DFT results

Calculations on Co2NiSi6(100) surface (space group Immm, no. 71) (d_slab = 5.6 Å) with PBE yield a density of states within about 0.2 eV of the Fermi level of 0.505 states/eV per atom.
With r²SCAN, we obtain for SnGe2SiO8 (space group Pm, no. 6) a mean electron mass of 0.28 electron masses.
Calculations on the (110) surface of NbAs (space group I41md) (6.1 Å film) with PET-OMAD-S+D3(BJ) (machine-learned potential) yield a surface energy of 2.82 J/m².
With PBEsol, we obtain for a Te dopant on a Se site (6-fold site) in Bi2Se (space group P-3m1, no. 164) (1-in-12 replacement) a density of states within about 0.4 eV of the Fermi level of 0.534 states/eV per atom.